Calculated properties

compound  symmetry  theory  result
NdGaSb2  I-42d  r²SCAN+rVV10  bulk modulus 68 GPa
tetradymite (Bi2Te2S)  R-3m  r²SCAN+D4  formation energy -0.34 eV per atom
Nb2Co3Ge  P63/mmc  r2SCAN meta-GGA  formation energy -0.24 eV per atom
YGdO₂  P6₃/mmc  r2SCAN meta-GGA  volume 18.3 Å³ per atom
InLu₁₅O₁₆Se₈(120) surface  Cm  r2SCAN meta-GGA  surface energy 0.74 J/m²
GdNaCl₄  P1̄  r2SCAN meta-GGA  density 3.47 g/cm³; energy above competing phases -3 meV/atom; cohesive energy 4.15 eV/atom
MoB₃(101̄1) surface  R3̄m  DFT (PBEsol)  work function 5.87 eV
NaV3O7  Pnma  HSE06 hybrid DFT  volume 13.3 Å³ per atom